{"formula": "TiAlSb", "sg": "I4/mmm", "xc": "r²SCAN", "ε_1 at 633 nm": 6.1, "imaginary permittivity ε″ at 633 nm": 14}
{"formula": "Zn8Hf", "sg": "I4/mmm", "xc": "r²SCAN", "ε_1 at 633 nm": -6.8, "imaginary permittivity ε″ at 633 nm": 32}
{"formula": "RuTa3N", "sg": "Cmcm", "xc": "r²SCAN", "ε_1 at 633 nm": 3.4, "imaginary permittivity ε″ at 633 nm": 26}
{"formula": "Al3CuPd12", "sg": "P4/mmm", "xc": "r²SCAN", "ε_1 at 633 nm": -8.6, "imaginary permittivity ε″ at 633 nm": 23}
{"formula": "SnY4Sb3", "sg": "Pm-3m", "xc": "r²SCAN+rVV10", "ε_1 at 633 nm": 4.8, "imaginary permittivity ε″ at 633 nm": 8.9}
{"formula": "Sr2Au", "sg": "Pnma", "xc": "r²SCAN", "ε_1 at 633 nm": -9.3, "imaginary permittivity ε″ at 633 nm": 12}
{"formula": "ZnSrGe2", "sg": "Cmcm", "xc": "r²SCAN", "ε_1 at 633 nm": 0.51, "imaginary permittivity ε″ at 633 nm": 12}
{"formula": "lanthanum aluminum germanide", "sg": "P-6m2", "xc": "r²SCAN", "ε_1 at 633 nm": -1.1, "imaginary permittivity ε″ at 633 nm": 12}
{"formula": "Ti6BSe2", "sg": "P-62m", "xc": "r²SCAN", "ε_1 at 633 nm": 0.09, "imaginary permittivity ε″ at 633 nm": 26}
{"formula": "SrRh6P4", "sg": "P-6m2", "xc": "r²SCAN", "ε_1 at 633 nm": 7.1, "imaginary permittivity ε″ at 633 nm": 22}
{"formula": "Sr2Ir3CuSn4", "sg": "P-4m2", "xc": "r²SCAN", "ε_1 at 633 nm": -5.8, "imaginary permittivity ε″ at 633 nm": 11}
{"formula": "AlGaIr2Fe2Zr2", "sg": "P-4m2", "xc": "r²SCAN", "ε_1 at 633 nm": 7.9, "imaginary permittivity ε″ at 633 nm": 12}
{"formula": "GaZn4Au3Sr2", "sg": "P-4m2", "xc": "r²SCAN", "ε_1 at 633 nm": -15, "imaginary permittivity ε″ at 633 nm": 17}
{"formula": "MnCo2ZnN", "sg": "P4/mmm", "xc": "r²SCAN", "ε_1 at 633 nm": 1.3, "imaginary permittivity ε″ at 633 nm": 16}
{"formula": "Rh4NbMg3", "sg": "I4/mmm", "xc": "r²SCAN", "ε_1 at 633 nm": -0.30, "imaginary permittivity ε″ at 633 nm": 22}
{"formula": "RhNi4Co4", "sg": "I4/mmm", "xc": "r²SCAN", "ε_1 at 633 nm": -8.8, "imaginary permittivity ε″ at 633 nm": 25}